DFT results

With DFT-PBEsol, we obtain for In₂MgPb (No. 194) (remark: doubtful: the k-mesh, or the interpolation on it, may be too coarse) a density of states within about 0.2 eV of the Fermi level of 0.408 states/eV per atom.